{"compound": "CaAl6", "space_group": "Pm-3m", "method": "MACE-MPA-0 (machine-learned potential)", "elastic constant C11 [GPa]": 58.41, "elastic constant C12 [GPa]": 19.19, "elastic constant C44 [GPa]": -14.31}
{"compound": "Zn3Au", "space_group": "Fm-3m, no. 225", "method": "PBEsol", "remark": "doubtful: the cell is unstable against strain in DFT", "elastic constant C11 [GPa]": 98.85, "elastic constant C12 [GPa]": 126.6, "elastic constant C44 [GPa]": 51.05}
{"compound": "TaNbSi2", "space_group": "Fm-3m", "method": "PET-OMat-S (machine-learned potential)", "remark": "doubtful: the cell is unstable against strain in DFT", "elastic constant C11 [GPa]": 132.4, "elastic constant C12 [GPa]": 178.5, "elastic constant C44 [GPa]": 35.56}
{"compound": "Au2PdSn", "space_group": "P-6m2, no. 187", "method": "PBEsol", "remark": "doubtful: the cell is unstable against strain in DFT", "elastic constant C11 [GPa]": 102.4, "elastic constant C12 [GPa]": 126.7, "elastic constant C13 [GPa]": 107.9, "elastic constant C33 [GPa]": 156.1, "elastic constant C44 [GPa]": 31.80}
{"compound": "PdAg2Sn", "space_group": "Fm-3m, no. 225", "method": "PET-MAD-S 1.6 (machine-learned potential)", "remark": "doubtful: the cell is unstable against strain in DFT", "elastic constant C11 [GPa]": 80.53, "elastic constant C12 [GPa]": 107.8, "elastic constant C44 [GPa]": 50.83}
{"compound": "NiMo", "space_group": "Pm-3m, no. 221", "method": "PBEsol", "remark": "doubtful: the cell is unstable against strain in DFT", "elastic constant C11 [GPa]": 109.3, "elastic constant C12 [GPa]": 330.7, "elastic constant C44 [GPa]": 88.40}
{"compound": "VNb", "space_group": "Pm-3m, no. 221", "method": "MACE-MPA-0 (machine-learned potential)", "elastic constant C11 [GPa]": 229.6, "elastic constant C12 [GPa]": 110.6, "elastic constant C44 [GPa]": -8.57}
{"compound": "SnCu2", "space_group": "I4/mmm, no. 139", "method": "PET-MAD-S 1.6 (machine-learned potential)", "elastic constant C11 [GPa]": 90.02, "elastic constant C12 [GPa]": 92.17, "elastic constant C13 [GPa]": 83.13, "elastic constant C33 [GPa]": 226.0, "elastic constant C44 [GPa]": 47.12}
{"compound": "NbRu2Ta", "space_group": "Fm-3m, no. 225", "method": "PBEsol", "remark": "doubtful: the cell is unstable against strain in DFT", "elastic constant C11 [GPa]": 150.6, "elastic constant C12 [GPa]": 322.3, "elastic constant C44 [GPa]": 80.65}
{"compound": "NaAs3", "space_group": "R-3m", "method": "LDA", "remark": "doubtful: the cell is unstable against strain in DFT", "elastic constant C11 [GPa]": 9.72, "elastic constant C12 [GPa]": 32.17, "elastic constant C13 [GPa]": 17.72, "elastic constant C33 [GPa]": 35.64, "elastic constant C44 [GPa]": 1.02}
{"compound": "WMoGe", "space_group": "P3m1, no. 156", "method": "PBEsol", "remark": "doubtful: the cell is unstable against strain in DFT", "elastic constant C11 [GPa]": 231.3, "elastic constant C12 [GPa]": 233.2, "elastic constant C13 [GPa]": 193.3, "elastic constant C33 [GPa]": 363.9, "elastic constant C44 [GPa]": 61.28}
{"compound": "ZnCu2Ge", "space_group": "Fm-3m, no. 225", "method": "PET-OMat-S (machine-learned potential)", "remark": "doubtful: the cell is unstable against strain in DFT", "elastic constant C11 [GPa]": 77.98, "elastic constant C12 [GPa]": 106.2, "elastic constant C44 [GPa]": 17.88}
{"compound": "Au2CuAl", "space_group": "I-4m2", "method": "SevenNet-l3i5 (machine-learned potential)", "elastic constant C11 [GPa]": 113.5, "elastic constant C12 [GPa]": 157.0, "elastic constant C13 [GPa]": 108.7, "elastic constant C33 [GPa]": 150.2, "elastic constant C44 [GPa]": -6.65}
{"compound": "TiNi2Pt", "space_group": "Fm-3m, no. 225", "method": "PBEsol", "remark": "doubtful: the cell is unstable against strain in DFT", "elastic constant C11 [GPa]": 147.7, "elastic constant C12 [GPa]": 264.5, "elastic constant C44 [GPa]": 90.07}
{"compound": "AgBiO2", "space_group": "R-3m, no. 166", "method": "PBEsol", "remark": "doubtful: the cell is unstable against strain in DFT", "elastic constant C11 [GPa]": 167.0, "elastic constant C12 [GPa]": 121.5, "elastic constant C13 [GPa]": 82.91, "elastic constant C33 [GPa]": 94.37, "elastic constant C44 [GPa]": -13.05}
{"compound": "HfSiC2", "space_group": "R3m", "method": "PBEsol", "remark": "doubtful: the cell is unstable against strain in DFT", "elastic constant C11 [GPa]": 291.5, "elastic constant C12 [GPa]": 97.86, "elastic constant C13 [GPa]": 99.71, "elastic constant C33 [GPa]": 373.8, "elastic constant C44 [GPa]": -15.22}
{"compound": "ZrWN", "space_group": "P3m1, no. 156", "method": "PET-MAD-S 1.6 (machine-learned potential)", "elastic constant C11 [GPa]": 310.3, "elastic constant C12 [GPa]": 151.3, "elastic constant C13 [GPa]": 193.2, "elastic constant C33 [GPa]": 365.1, "elastic constant C44 [GPa]": -164.5}